Simulation summary

Crystal & Space group & Method & Density of states within about 0.2 eV of the Fermi energy [states/eV per atom] \\
\hline
tantalum zirconium carbide TaZrC$_2$ & Pmmn & DFT-HSE06 & 0.221 \\